Task: estimate the DD-r2SCAN result for a Ta substitutional on Ge in argutite (GeO2) (most stable geometry for each charge state) (remark: the supercell may bias an open shell's anisotropy; not checked against measurements).
Answer: biaxial strain coefficient of the formation energy, (001) plane, tensile strain positive, charge state q = 0 -99 meV/% and strain derivative of the defect formation energy under uniaxial tension along [100], charge state 0 -26 meV/%

Q: What does HSE06 hybrid DFT give for a Mg–Mg defect pair (Mg_Si–Mg_Si) in quartz (SiO2) (space group P3221) (most stable geometry for each charge state) (remark: the supercell may bias an open shell's anisotropy; depends on the cell's size; not checked against measurements)?
A: The biaxial strain coefficient of the formation energy ((001) plane, tensile strain positive) in charge state -1, Fermi energy at the valence-band maximum is -167 meV/%, the strain derivative of the defect formation energy for uniaxial stress along [100] (tensile strain positive), charge state -1, EF at the VBM, minimum over defect orientations is -92 meV/% and the maximum strain derivative of the defect formation energy over orientations, uniaxial tension along [100], charge state -1, Fermi level at the VBM is -67 meV/%.

Task: estimate the DD-r2SCAN result for a vacancy–Sc defect pair (V_O–Sc_Hf) in ferroelectric orthorhombic HfO2 (most stable geometry for each charge state) (remark: the supercell may bias an open shell's anisotropy; not checked against measurements).
Answer: biaxial strain coefficient of the formation energy, (001) plane, tensile strain positive, charge state q = 0 46 meV/% and strain derivative of the defect formation energy under uniaxial tension along [100], charge state 0 24 meV/%

Q: What does r2SCAN meta-GGA give for C on O's site next to interstitial Cu in α-Al2O3 (space group R-3c) (in its lowest form at each charge) (remark: the spin is unsure; the supercell may bias an open shell's anisotropy; not checked against measurements)?
A: The biaxial strain coefficient of the formation energy ((001) plane, tensile strain positive) in charge state +1, Fermi energy at the valence-band maximum is -135 meV/%, the strain derivative of the defect formation energy for uniaxial stress along [100] (tensile strain positive), charge state +1, EF at the VBM, minimum over defect orientations is -59 meV/% and the maximum strain derivative of the defect formation energy over orientations, uniaxial tension along [100], charge state +1, Fermi level at the VBM is -38 meV/%.